Crystal, Space group, Functional, Result
Hf3Zn3C, Fd-3m, r2SCAN meta-GGA, states at the Fermi level per eV per atom of its element (Hf 5d) 1.04; states at the Fermi level per eV per atom of its element (Zn 3d) 0.017; states at the Fermi level per eV per atom of its element (C 2p) 0.056
TaAgAu2, P4/mmm, r2SCAN meta-GGA, nearest neighbours (Ta–Au) 2.86 Å; nearest neighbours (Ag–Ag) 2.93 Å
EuAgSb, P63/mmc, r²SCAN+rVV10, states at the Fermi level 0.16 per eV per atom
NaCa2SbO, P4/mmm, r2SCAN meta-GGA, field gradient Vzz (O) 0.03 ×10²¹ V/m²; field gradient's asymmetry (O) 0.00; quadrupole coupling size (O) 0.019 MHz; highest NQR line (O) 0.006 MHz
FeCo4Pt3, Immm, r2SCAN meta-GGA, shear modulus 93.5 GPa; Young's modulus 246 GPa; Poisson ratio 0.32; density 14.1 g/cm³; hydrostatic bulk modulus 222 GPa; universal anisotropy index 0.67
FeGaCl5, C2/c, r²SCAN+U+rVV10, distance to the next valence band of its spin 0.38 eV
C13H15ClN2O4, P-1, r²SCAN+rVV10, hole mass (at 8° from [101]) 2.1 m_e; hole mass (along [10−1]) 8.6 m_e
C18H14F4I2N2S2, P-1, r²SCAN+rVV10, energy above hull 279 meV/atom; cohesive energy 4.82 eV/atom; density 2.08 g/cm³; formation energy with spin-orbit coupling -0.206 eV/atom